First-principles data

HSE06 hybrid DFT run on tetragonal SrSnO3 (I4/mcm) finished: calculated band gap = 3.6 eV; vs expt.: SrSnO3 (perovskite, Pnma): optical gap 4.06 eV